Computed values

the reaction CH3CHO* → CH2CHO* + H* on Ru(0001) by r2SCAN+rVV10//rev-vdW-DF2 (remark: the same calculation in rev-vdW-DF2 missed its lab check) -> energy barrier for the surface reaction from the adsorbed initial state 0.16 eV, transition-state energy referenced to the vapor-phase reactant -1.29 eV